r2SCAN+rVV10 run on non-crystalline Si0.25As0.05Se0.7 (remark: a learned potential made the glass) finished: density ρ = 3.48 g/cm³
r2SCAN+rVV10 run on amorphous As18In9Ge8Se65 (remark: a learned potential made the glass) finished: density ρ = 4.623 g/cm³, Young's modulus E = 18.731 GPa, average number of nearest neighbors per atom = 2.730, mean bond distance = 2.494 Å, energy of formation = -0.188 eV per atom
DFT (r2SCAN) run on a-Ni0.64B0.36 (remark: a learned potential made the glass) finished: density ρ = 7.81 g/cm³
r2SCAN+rVV10 run on non-crystalline Ge0.2Sb0.07Te0.23S0.5 (remark: a learned potential made the glass) finished: density ρ = 3.76 g/cm³
r2SCAN+rVV10 run on amorphous Ga64In36 oxide (remark: a learned potential made the glass) finished: density ρ = 5.868 g/cm³, Young's modulus E = 115.838 GPa, average cation coordination number = 4.925, mean bond distance = 1.993 Å, energy of formation = -1.928 eV per atom
r2SCAN+rVV10 run on non-crystalline silicon magnesium oxynitride (Mg/(Si+Mg) = 0.47, N/(N+O) = 0.41) (remark: a learned potential made the glass) finished: density ρ = 2.90 g/cm³
r2SCAN+rVV10 run on amorphous Si58Zn33Sr9 oxide (remark: a learned potential made the glass) finished: density ρ = 3.32 g/cm³
r2SCAN+rVV10 run on a-Ta0.48Si0.23Hf0.2Al0.09Ox (remark: a learned potential made the glass) finished: density ρ = 6.415 g/cm³, Young's modulus E = 90.320 GPa, average cation coordination number = 5.222, mean bond distance = 1.916 Å, energy of formation = -3.136 eV per atom
r2SCAN+rVV10 run on non-crystalline Hf0.58Si0.27Al0.15O1.93 (remark: a learned potential made the glass) finished: density ρ = 6.53 g/cm³
r2SCAN+rVV10 run on non-crystalline Zn0.74In0.16W0.1O1.28 (remark: a learned potential made the glass) finished: density ρ = 6.305 g/cm³, Young's modulus E = 96.340 GPa, average cation coordination number = 4.639, mean bond distance = 2.010 Å, energy of formation = -1.724 eV per atom
r2SCAN+rVV10 run on non-crystalline Ga0.46Zn0.38Ge0.16O1.39 (remark: a learned potential made the glass) finished: density ρ = 5.191 g/cm³, Young's modulus E = 86.951 GPa, average cation coordination number = 4.441, mean bond distance = 1.910 Å, energy of formation = -1.818 eV per atom
r2SCAN+rVV10 run on non-crystalline Si0.53Mg0.23Y0.19B0.05O1.65 (remark: a learned potential made the glass) finished: density ρ = 3.195 g/cm³, Young's modulus E = 90.366 GPa, average cation coordination number = 4.606, mean bond distance = 1.899 Å, energy of formation = -3.126 eV per atom